DFT results

We ran PBEsol on the point defect In<sub>Mg</sub> in monoclinic Mg<sub>2</sub>LaPt<sub>2</sub> (space group P2/m, monoclinic) (1 of 12 replaced) and found that its electronic density of states near the Fermi level (within about 0.4 eV) is 0.544 states/eV per atom.
When WC-type vanadium nitride (space group P-6m2, hexagonal) is calculated with r2SCAN, the electronic density of states near the Fermi level (within about 0.4 eV) is 0.196 states/eV per atom.
When the point defect Ni<sub>Ge</sub><sup>×</sup> in orthorhombic Ni<sub>5</sub>Ge<sub>2</sub> (space group Cccm, orthorhombic) (28-atom supercell) is calculated with mBEEF, the electronic density of states near the Fermi level (within about 0.4 eV) is 0.885 states/eV per atom.
We ran r2SCAN+rVV10 on a neutral Zn-on-Co antisite in CoPtZn2 (space group P4/mmm) (32-atom cell) and found that its electronic density of states near the Fermi level (within about 0.4 eV) is 0.316 states/eV per atom, its spin polarization ratio near the Fermi energy is -12.31 %, its total spin magnetic moment of the cell is 10.15 Bohr magnetons and its maximum spin magnetic moment on a single atom is 1.681 Bohr magnetons.
When the point defect Sn<sub>Sb</sub> in trigonal Sr<sub>3</sub>Pd<sub>4</sub>Bi<sub>2</sub>Sb<sub>2</sub> (space group P-3m1, trigonal) (16.7% Sn doping) is calculated with HISS, the electronic density of states near the Fermi level (within about 0.4 eV) is 0.286 states/eV per atom.
We ran r2SCAN on a neutral N interstitial in MgHf3Pd4 (space group P4/mmm) (32-atom cell) and found that its electronic density of states near the Fermi level (within about 0.4 eV) is 0.673 states/eV per atom.
When the point defect C<sub>i</sub><sup>×</sup> in rhombohedral Ge<sub>7</sub>Si<sub>5</sub>C<sub>2</sub> (space group R3m, rhombohedral) (42-atom supercell) is calculated with r2SCAN, the electronic density of states near the Fermi level (within about 0.4 eV) is 0.153 states/eV per atom.
When the point defect Cr<sub>Zn</sub> in Ti<sub>2</sub>ZnN MAX phase (1 of 8 replaced) is calculated with EV93, the electronic density of states near the Fermi level (within about 0.4 eV) is 0.587 states/eV per atom, the spin polarization ratio near the Fermi energy is 4.98 %, the total spin magnetic moment of the cell is 2.808 Bohr magnetons and the maximum spin magnetic moment on a single atom is 2.982 Bohr magnetons.